Calculated properties

According to MACE-MPA-0 (machine-learned potential), ordered Ba$_{0.5}$Sr$_{0.5}$Hf$_{0.5}$Ti$_{0.5}$O$_{3}$ (space group Pmmm, No. 47) (remark: doubtful: the cell and its end members may not have kept one structure) has a formation energy referenced to the Amm2 phases of BaSrTi$_{2}$O$_{6}$ and BaSrHf$_{2}$O$_{6}$ of 13.66 meV atom⁻¹.